DFT results

Crystal  System  Functional  Remark  Result
FNO on clean Cu(111)  coverage 1.14 per nm², reacted: split into F (on Cu) and NO (on Cu), 1 F-N bond opened  vdW-DF2  -  shortest N_ads–Cu_surf bond distance 2.04 Å
β-Si3N4 (0001) surface with NH2 and NH densities of 6.0 and 6.0 nm⁻², respectively  reaction N-H* + Si(nPr)Cl3 → N-Si(nPr)Cl2* + HCl (first ligand exchange), surface supercell of 1.50 nm²  HSE06-D3(BJ)//r2SCAN+rVV10  not checked against measurements  pre-reaction adsorption energy, negative when bound -0.62 eV; reaction energy for the lowest-energy site found, between separated reactants and separated products -0.40 eV
Al(C2H5)3 + CH3OH → Al(C2H5)2(CH3O) + C2H6 (gas-phase protonolysis)  -  transition-state theory with Eckart tunneling on ωB97M-V//ωB97X-D3(BJ)  this method missed its lab check on rates; overstated, as the saddle lies below the reactants  log10(k_∞/k_coll) at 100 °C -2.6; log10(k_∞/k_coll) at 200 °C -3.2; log10(k_∞/k_coll) at 300 °C -3.5; log10(k_∞/k_coll) at 400 °C -3.7
hydrogenated silicon-rich silicon nitride (SRN, a-SiN:H, H atomic fraction 13%) represented by Si52N56H16  reaction Si-Si + H2O → Si-OH + H-Si of one molecule with one Si-Si bond, at one 2.26 Å bond picked for a low transition state, with the attacked Si bonded to 3 N and 1 Si, and the leaving Si to 3 N and 1 Si at angles of 96°, 109° and 122° to the bond, with the molecule beside it, before it reacts  r2SCAN+rVV10  the glass is a bond-switching model  attacked-Si Bader charge 2.76 e; leaving Si Bader charge 1.92 e; net atomic charge of the molecule's O from Bader analysis -1.29 e; net Bader charge on the transferring H 0.63 e
aqueous Si-Si hydrolysis in SiGe modeled as the SiH2(OH)-Si(SiH3)2GeH3 cluster  adduct-free direct route in pure H₂O, 3 explicit waters in addition to the reactants  ωB97M-V/SMD//B3LYP-D4  this method missed its lab check  gas-phase electronic contribution to the activation free energy at 25 °C 46.5 kJ mol⁻¹; continuum solvation contribution to the Gibbs energy of activation at 25 °C -21.0 kJ mol⁻¹; contribution of the zero-point energy change to the free energy of activation at 25 °C 5.5 kJ mol⁻¹; thermal enthalpy correction to ΔG‡ (excluding ZPE) at 25 °C -2.5 kJ mol⁻¹; −TΔS contribution to ΔG‡ at 25 °C 48.6 kJ mol⁻¹
amorphous TiO2 with 4.1×10¹⁴ OH/cm²  reaction O-H* + Ru(cymene)(chd) → O-Ru(cymene)(chd·H)* (Ru(cymene)(chd) = (1,3-cyclohexadiene)(p-cymene)ruthenium), 1.46 nm² slab cell, gas phase at 10 Pa  transition-state theory on r2SCAN+rVV10  this method missed its lab check on sticking probabilities; a lower path may exist; one patch of a glass that a learned potential made  E_a(from adsorbed state, 250 °C) in the Arrhenius rate law 0.32 eV; log10 A (s⁻¹), reaction from the adsorbed state, 250 °C 11.7; log10 of the rate constant from the adsorbed state in s⁻¹ at 250 °C 8.6; base-10 logarithm of the reverse rate coefficient in s⁻¹ at 250 °C 5.6; log10 of forward reaction events per site per second at 250 °C, disregarding the reverse reaction 4.1
dehydrated a-SiO2 (1.4 free OH nm⁻², strained and exposed Si)  reaction [C6H6N]* + Ru(tmm)(CO)3 → [C6H6N]Ru(tmm)(CO)2* + CO (Ru(tmm)(CO)3 = tricarbonyl(trimethylenemethane)ruthenium) at a full inhibitor layer of aniline (bound by aniline → C6H6N* + H*; 1.4 per nm²), supercell area of 1.45 nm²  HSE06-D3(BJ)//r2SCAN+rVV10  not checked against measurements; one patch of a glass that a learned potential made; the slab has a lower form  reaction energy from the separated reactants to the adsorbed products 0.69 eV; reaction energy including product desorption, relative to the separated reactants 0.91 eV
the gas-phase ion-pair formation e⁻ + AlH2(NiPr2) → AlH(NiPr2)⁺ + H⁻ + e⁻  -  ωB97M-V//ωB97X-D3(BJ)  not checked against measurements  thermochemical threshold at 0 K 8.65 eV
gaseous Rh(acac)  name: (acetylacetonato)rhodium  binary-encounter-Bethe (BEB) theory on Hartree-Fock orbitals with an ωB97M-V threshold  not checked against measurements; Hartree-Fock's electronic state may differ from DFT's; a ground state's spin is unsure; spin-contaminated  Maxwellian electron-impact ionization rate coefficient at T_e = 2 eV 1e-15 m³/s; Maxwellian electron-impact ionization rate coefficient at T_e = 3 eV 6e-15 m³/s; Maxwellian electron-impact ionization rate coefficient at T_e = 5 eV 3.1e-14 m³/s; Maxwellian electron-impact ionization rate coefficient at T_e = 10 eV 1.4e-13 m³/s
a free-standing (001) film of 3 cation layers cut from monoclinic (P21/c) ZrO2  bare  one-shot HSE06 on r2SCAN+rVV10 orbitals and geometries  this method missed its lab check; it may have no barrier to the lower form; only metastable; the k-mesh can miss a band edge  depth of the bulk valence band maximum below the higher of the two surface vacuum levels 8.40 eV; ionisation energy I from bulk E_v at the face with lower E_vac 8.18 eV
Re(0001) with 3.8 F per nm² on its terrace  etch step *ReF3 + *F → ReF4(g) (the Re is an adatom, and takes F from the terrace), 1.05 nm² cell  r2SCAN+rVV10  a structure isn't fully relaxed  zero-point correction to the activation barrier (from an intermediate) -0.02 eV
breakdown of Al(C2H5)3 already adsorbed on Al/Ni-terminated NiAl(110) into Al(C2H5)2* and C2H5*  -  harmonic transition-state theory on RPBE//rev-vdW-DF2  the reactant is unbound in this method, so this means little  log10(k_f/s⁻¹) at 200 °C 10.6; log10(k_f/s⁻¹) at 300 °C 11.1; log10(k_f/s⁻¹) at 400 °C 11.4
amorphous Al2O3 with 7.2×10¹⁴ OH/cm²  reaction iPrOH → OiPr* + H* (by O-H scission; iPrOH = isopropanol), supercell area of 1.11 nm²  r2SCAN+rVV10  one patch of a glass that a learned potential made; the slab has a lower form  d_TS(H–O) of the bond formed in the reaction 1.09 Å; d_TS(O–Al) of the bond formed in the reaction 1.81 Å; d_TS(O–H) of the bond cleaved in the reaction 1.37 Å; lower bound on the imaginary frequency of the transition state 166 cm^-1
3C-SiC  Hf_C defect, charge state +2, off-site Hf (interstitial–vacancy-like), free-carrier scattering neglected, defect concentration 1×10²⁰ cm⁻³  r2SCAN + T-matrix and Boltzmann transport  this method missed its lab check on dopants that give free carriers; the defect's scattering is probably a little low; may not be converged in the phonon mesh  phonon thermal conductivity at 300 K with defect-induced force-constant changes but no mass difference 199 W/(m·K)
a-InGaZnO4:O_i  where the defect of charge 0 is a peroxide species, first O coordinated to Ga at 1.91 and 2.08 Å, second to Zn at 2.00 Å and In at 2.17 Å  r2SCAN meta-GGA  a learned potential made the glass; not checked against measurements, and a related check on crystals missed; the RPA puts such levels lower in energy; one site in one model; includes a lasting rearrangement of the glass  E_c − ε(0/2-) 0.86 eV
atomic F adsorbed on Al-terminated θ-CuAl2(001)  -  r2SCAN+rVV10//rev-vdW-DF2  the same calculation in rev-vdW-DF2 missed its lab check  E_ad (negative = bound) -5.46 eV; formation energy referenced to gas-phase HF and H2 -1.78 eV